Calculated properties

r2SCAN on HSE06 geometries run on BN (space group F-43m), H interstitial defect complexed with O replacing N, charge +1, spin 1/2, about C3v symmetry, nucleus: B with 4 N at 1.55 to 1.59 Å, 2.68 Å from the atom with the most spin, mean of 6 alike (remark: this charge is never the stable one) finished: ¹¹B quadrupolar coupling constant CQ = -0.29 MHz, net unpaired spin inside the atomic Voronoi polyhedron = 0.003 electrons